| crystal | symmetry | method | result |
|---|---|---|---|
| Ga₃La₂Ge₂ | #12 | r2SCAN | 46 component of the elastic stiffness tensor in Voigt notation -9.3 GPa |
| AgMg₄Sc | #123 | r2SCAN | 11 component of the elastic stiffness tensor in Voigt notation 73.2 GPa; 12 component of the elastic stiffness tensor in Voigt notation 38.8 GPa; 13 component of the elastic stiffness tensor in Voigt notation 42.8 GPa; 33 component of the elastic stiffness tensor in Voigt notation 55.4 GPa; 44 component of the elastic stiffness tensor in Voigt notation 52.5 GPa; 66 component of the elastic stiffness tensor in Voigt notation 38.8 GPa |
| HfRuRhZn | Pmmm | r2SCAN | 44 component of the elastic stiffness tensor in Voigt notation 97.8 GPa; 55 component of the elastic stiffness tensor in Voigt notation 107 GPa; 66 component of the elastic stiffness tensor in Voigt notation 95.9 GPa |
| Hf₇P₄ | #12 | r2SCAN | 11 component of the elastic stiffness tensor in Voigt notation 202 GPa; 12 component of the elastic stiffness tensor in Voigt notation 111 GPa; 13 component of the elastic stiffness tensor in Voigt notation 135 GPa; 22 component of the elastic stiffness tensor in Voigt notation 256 GPa; 23 component of the elastic stiffness tensor in Voigt notation 120 GPa; 33 component of the elastic stiffness tensor in Voigt notation 221 GPa |
| Rb2LiNbS4 | P-1 | r²SCAN+rVV10 | 44 component of the elastic stiffness tensor in Voigt notation 15.2 GPa; 55 component of the elastic stiffness tensor in Voigt notation 6.3 GPa; 66 component of the elastic stiffness tensor in Voigt notation 5.9 GPa; 14 component of the elastic stiffness tensor in Voigt notation -0.8 GPa; 15 component of the elastic stiffness tensor in Voigt notation -1.4 GPa; 16 component of the elastic stiffness tensor in Voigt notation -2.3 GPa |
| AlCa₄Si₃ | #25 | r2SCAN | 11 component of the elastic stiffness tensor in Voigt notation 116 GPa; 12 component of the elastic stiffness tensor in Voigt notation 25.7 GPa; 13 component of the elastic stiffness tensor in Voigt notation 26.8 GPa; 22 component of the elastic stiffness tensor in Voigt notation 94.3 GPa; 23 component of the elastic stiffness tensor in Voigt notation 25.5 GPa; 33 component of the elastic stiffness tensor in Voigt notation 97.1 GPa |
| C₇H₁₀FN₃O₃S | #2 | r²SCAN+rVV10 | 44 component of the elastic stiffness tensor in Voigt notation 4.8 GPa; 55 component of the elastic stiffness tensor in Voigt notation 5.1 GPa; 66 component of the elastic stiffness tensor in Voigt notation 4.3 GPa; 14 component of the elastic stiffness tensor in Voigt notation 0.3 GPa; 15 component of the elastic stiffness tensor in Voigt notation 1.2 GPa; 16 component of the elastic stiffness tensor in Voigt notation -1.1 GPa |
| Y₄CaTe₅ | #87 | r²SCAN+rVV10 | 11 component of the elastic stiffness tensor in Voigt notation 137 GPa; 12 component of the elastic stiffness tensor in Voigt notation 34.8 GPa; 13 component of the elastic stiffness tensor in Voigt notation 15.9 GPa; 33 component of the elastic stiffness tensor in Voigt notation 159 GPa; 44 component of the elastic stiffness tensor in Voigt notation 14.1 GPa; 66 component of the elastic stiffness tensor in Voigt notation 34.5 GPa |
| BaGeTe₃ | #12 | r²SCAN+rVV10 | 44 component of the elastic stiffness tensor in Voigt notation 17.7 GPa; 55 component of the elastic stiffness tensor in Voigt notation 19.5 GPa; 66 component of the elastic stiffness tensor in Voigt notation 1.9 GPa; 15 component of the elastic stiffness tensor in Voigt notation 5.1 GPa; 25 component of the elastic stiffness tensor in Voigt notation 0.8 GPa; 35 component of the elastic stiffness tensor in Voigt notation 8.8 GPa |
| AlLa₁₂Si₅ | #71 | r2SCAN | 11 component of the elastic stiffness tensor in Voigt notation 68.2 GPa; 12 component of the elastic stiffness tensor in Voigt notation 25.6 GPa; 13 component of the elastic stiffness tensor in Voigt notation 31.6 GPa; 22 component of the elastic stiffness tensor in Voigt notation 83.5 GPa; 23 component of the elastic stiffness tensor in Voigt notation 28.7 GPa; 33 component of the elastic stiffness tensor in Voigt notation 63.0 GPa |
| Zn₂CdS₃ | #9 | r2SCAN | 46 component of the elastic stiffness tensor in Voigt notation -10.9 GPa |
| Ag2Al2TeSe3 | C2 | r²SCAN+rVV10 | 46 component of the elastic stiffness tensor in Voigt notation -2.8 GPa |
| alpha-Ga4GeO8 | C2/m | r2SCAN | 11 component of the elastic stiffness tensor in Voigt notation 207 GPa; 12 component of the elastic stiffness tensor in Voigt notation 131 GPa; 13 component of the elastic stiffness tensor in Voigt notation 125 GPa; 22 component of the elastic stiffness tensor in Voigt notation 393 GPa; 23 component of the elastic stiffness tensor in Voigt notation 113 GPa; 33 component of the elastic stiffness tensor in Voigt notation 330 GPa |
| C10H8ClCuN2S | P-1 | r²SCAN+rVV10 | 11 component of the elastic stiffness tensor in Voigt notation 29.8 GPa; 12 component of the elastic stiffness tensor in Voigt notation 11.1 GPa; 13 component of the elastic stiffness tensor in Voigt notation 9.4 GPa; 22 component of the elastic stiffness tensor in Voigt notation 22.3 GPa; 23 component of the elastic stiffness tensor in Voigt notation 9.3 GPa; 33 component of the elastic stiffness tensor in Voigt notation 35.2 GPa |
| Ni₅Co₃ | #25 | r2SCAN | 44 component of the elastic stiffness tensor in Voigt notation 78.9 GPa; 55 component of the elastic stiffness tensor in Voigt notation 61.3 GPa; 66 component of the elastic stiffness tensor in Voigt notation 71.0 GPa |
| InTiPt₂ | #59 | r2SCAN | 44 component of the elastic stiffness tensor in Voigt notation 37.2 GPa; 55 component of the elastic stiffness tensor in Voigt notation 30.3 GPa; 66 component of the elastic stiffness tensor in Voigt notation 51.5 GPa |
| GaAl | P-1 | r2SCAN | 44 component of the elastic stiffness tensor in Voigt notation 14.8 GPa; 55 component of the elastic stiffness tensor in Voigt notation 13.6 GPa; 66 component of the elastic stiffness tensor in Voigt notation 15.1 GPa; 14 component of the elastic stiffness tensor in Voigt notation 2.1 GPa; 15 component of the elastic stiffness tensor in Voigt notation -0.3 GPa; 16 component of the elastic stiffness tensor in Voigt notation -0.2 GPa |
| Na2BeF4 | P21/c | r2SCAN | 46 component of the elastic stiffness tensor in Voigt notation -2.1 GPa |
| NiAg₆F₈ | #148 | r²SCAN+U | 15 component of the elastic stiffness tensor in Voigt notation 3.8 GPa |
| Ag₂Pt₃Ba₈ | #12 | r2SCAN | 11 component of the elastic stiffness tensor in Voigt notation 27.8 GPa; 12 component of the elastic stiffness tensor in Voigt notation 12.7 GPa; 13 component of the elastic stiffness tensor in Voigt notation 14.2 GPa; 22 component of the elastic stiffness tensor in Voigt notation 31.7 GPa; 23 component of the elastic stiffness tensor in Voigt notation 15.6 GPa; 33 component of the elastic stiffness tensor in Voigt notation 32.9 GPa |
| BiYSiO₅ | #61 | r2SCAN | 44 component of the elastic stiffness tensor in Voigt notation 82.2 GPa; 55 component of the elastic stiffness tensor in Voigt notation 65.7 GPa; 66 component of the elastic stiffness tensor in Voigt notation 67.1 GPa |
| RhCo₄ | #87 | r2SCAN | 16 component of the elastic stiffness tensor in Voigt notation 53.2 GPa |
| GaMgLa₄ | #6 | r2SCAN | 46 component of the elastic stiffness tensor in Voigt notation 7.8 GPa |
| TiS₃ (titanium trisulfide) | #11 | r²SCAN+rVV10 | 46 component of the elastic stiffness tensor in Voigt notation 1.1 GPa |
| GaZn₃Ba₂ | #8 | r2SCAN | 44 component of the elastic stiffness tensor in Voigt notation 12.3 GPa; 55 component of the elastic stiffness tensor in Voigt notation 16.8 GPa; 66 component of the elastic stiffness tensor in Voigt notation 14.1 GPa; 15 component of the elastic stiffness tensor in Voigt notation -4.1 GPa; 25 component of the elastic stiffness tensor in Voigt notation 9.4 GPa; 35 component of the elastic stiffness tensor in Voigt notation -8.5 GPa |
| SnMgAsP | #24 | r²SCAN+rVV10 | 11 component of the elastic stiffness tensor in Voigt notation 79.2 GPa; 12 component of the elastic stiffness tensor in Voigt notation 46.8 GPa; 13 component of the elastic stiffness tensor in Voigt notation 48.7 GPa; 22 component of the elastic stiffness tensor in Voigt notation 85.6 GPa; 23 component of the elastic stiffness tensor in Voigt notation 49.0 GPa; 33 component of the elastic stiffness tensor in Voigt notation 80.0 GPa |
| Ag2BiCuF8 | P-1 | r2SCAN | 24 component of the elastic stiffness tensor in Voigt notation 1.5 GPa; 25 component of the elastic stiffness tensor in Voigt notation -1.4 GPa; 26 component of the elastic stiffness tensor in Voigt notation -6.9 GPa; 34 component of the elastic stiffness tensor in Voigt notation -5.0 GPa; 35 component of the elastic stiffness tensor in Voigt notation -1.0 GPa; 36 component of the elastic stiffness tensor in Voigt notation -0.8 GPa |
| TiInNiSe₃ | #11 | r2SCAN | 44 component of the elastic stiffness tensor in Voigt notation 23.8 GPa; 55 component of the elastic stiffness tensor in Voigt notation 23.7 GPa; 66 component of the elastic stiffness tensor in Voigt notation 28.4 GPa; 15 component of the elastic stiffness tensor in Voigt notation 1.2 GPa; 25 component of the elastic stiffness tensor in Voigt notation 2.7 GPa; 35 component of the elastic stiffness tensor in Voigt notation 17.0 GPa |
| SnPdRh | #194 | r2SCAN | 11 component of the elastic stiffness tensor in Voigt notation 258 GPa; 12 component of the elastic stiffness tensor in Voigt notation 199 GPa; 13 component of the elastic stiffness tensor in Voigt notation 102 GPa; 33 component of the elastic stiffness tensor in Voigt notation 270 GPa; 44 component of the elastic stiffness tensor in Voigt notation 19.6 GPa |
| VSnInF₆ | #1 | r²SCAN+U+rVV10 | 45 component of the elastic stiffness tensor in Voigt notation -1.0 GPa; 46 component of the elastic stiffness tensor in Voigt notation 0.6 GPa; 56 component of the elastic stiffness tensor in Voigt notation 2.1 GPa |
| Rh₂Ca₂Sb | #15 | r2SCAN | 46 component of the elastic stiffness tensor in Voigt notation 6.4 GPa |
| MnBiCa₂O₆ | #11 | r²SCAN+U | 44 component of the elastic stiffness tensor in Voigt notation 80.5 GPa; 55 component of the elastic stiffness tensor in Voigt notation 54.5 GPa; 66 component of the elastic stiffness tensor in Voigt notation 63.6 GPa; 15 component of the elastic stiffness tensor in Voigt notation 28.9 GPa; 25 component of the elastic stiffness tensor in Voigt notation -3.0 GPa; 35 component of the elastic stiffness tensor in Voigt notation 23.5 GPa |